Calculated properties

According to r2SCAN, Fe₃Mn₂V₄ (P3̄m1) has a V-3d N(EF) per eV per V atom of 0.45, a Mn-3d N(EF) per eV per Mn atom of 0.33 and a Fe-3d N(EF) per eV per Fe atom of 0.28.
At the r2SCAN+rVV10 level, Cs2CeAs2O6 (C2/m) shows a Cs 5p electron count per atom (filled states) of 5.9, a centroid of the occupied Cs 5p PDOS (E_VBM = 0) of -7.40 eV, a Ce 5d electron count per atom (filled states) of 1.5, a centroid of the occupied Ce 5d PDOS (E_VBM = 0) of -3.59 eV, a Ce 4f electron count per atom (filled states) of 0.9 and a centroid of the occupied Ce 4f PDOS (E_VBM = 0) of -1.81 eV.